PdBiSb in P21/m was studied in hybrid DFT (HSE06), where its theoretical band-gap energy (incl. SOC) equals 0.00 eV. C6H8ClNO3 in P21/c was studied in r2SCAN+rVV10, where its electron effective mass equals 11.00 m₀. Within DFT (r2SCAN), WFe4Ir in F-43m, #216 is found to have an interband contribution to ε2 at 0.5 eV of 113, an interband contribution to ε2 at 0.75 eV of 82, an interband contribution to ε2 at 1 eV of 39, an interband contribution to ε2 at 1.25 eV of 33, an interband contribution to ε2 at 1.5 eV of 34 and an interband contribution to ε2 at 2 eV of 40. Within r2SCAN+rVV10, C9H8N2O2S in P21, #4 is found to have a nearest-neighbour H–N distance of 1.01 Å, a nearest-neighbour C–H distance of 1.08 Å, a nearest-neighbour C–N distance of 1.28 Å, a nearest-neighbour C–O distance of 1.36 Å and a nearest-neighbour C–S distance of 1.65 Å. Sr3Ga2(SeO3)6 in R-3c was studied in DFT (r2SCAN), where its distance to the convex hull equals 0.0 meV per atom, its atomization energy per atom equals 4.36 eV atom⁻¹ and its mass density equals 4.46 g cm⁻³. Within r2SCAN with spin–orbit coupling, MgZrIrIn in F-43m, #216 is found to have a hole-band spin splitting of 0.00 meV, a conduction-band spin splitting Δc of 10 meV and a conduction band spin splitting parameter αc of 0.16 eV Å. Tl2GeAs2Te6 in P-3, #147 was studied in r2SCAN+rVV10, where its electronic density of states at the Fermi level N(EF) equals 0.091 per eV per atom. Within DFT (r2SCAN), WIr2Pt4 in C2/m, #12 is found to have a main component Vzz of the EFG tensor at W of 7.15 ×10²¹ V/m² and an asymmetry parameter η of the W EFG tensor of 0.30. Within r2SCAN+U, Mg2CrSbO6 in P21/m, #11 is found to have a shear modulus of elasticity of 101 GPa, a tensile modulus of 256 GPa, a Poisson ratio of 0.27, a mass density of 5.20 g cm⁻³, a hydrostatic bulk modulus of 185 GPa and an AU of 0.11. Cs2Li3FeO4 in Ibam, #72 was studied in r2SCAN+U shifted to the HSE06 gap, where its photon energy hν at the 1 per micron onset of direct absorption equals 4.33 eV, its theoretical E_onset − Eg equals 0.45 eV, its photon energy hν at the 10 per micron onset of direct absorption equals 5.00 eV, its α at 589 nm (direct transitions only) equals 0.00 per μm and its ideal solar cell efficiency for a 0.5 μm thick absorber with direct absorption only equals 0.0 %. Within r2SCAN with spin–orbit coupling, Cd(HF)(AsF6)2 in P21/c, #14 is found to have a hole-band spin splitting of 0.00 meV, a spin-splitting parameter α of the valence band of 0.00 eV Å, a conduction-band spin splitting Δc of 0.00 meV and a conduction band spin splitting parameter αc of 0.00 eV Å. Within DFT (r2SCAN), Ti2MoAl3 in Cmmm, #65 is found to have a magnetic polarization J of 0.033 T and a spin polarisation P(EF) of 5 %. Within DFT (r2SCAN), Pa4PSe2S in P2/m, #10 is found to have a formation enthalpy of -1.49 eV atom⁻¹. Within r2SCAN+rVV10, C14H21NO4 in P-1 is found to have an effective electron mass at 22° to the a direction of 9.0 m₀ and an effective mass of electrons at an angle of 13° to [011] of 23 m₀. Sr2LuSbO6 in R-3, #148 was studied in DFT (r2SCAN), where its valence-band separation Ev1 − Ev2 equals 0.07 eV. Within hybrid DFT (HSE06), Nb2NiS5 in C2/m, #12 is found to have a theoretical band gap Eg of 0.00 eV.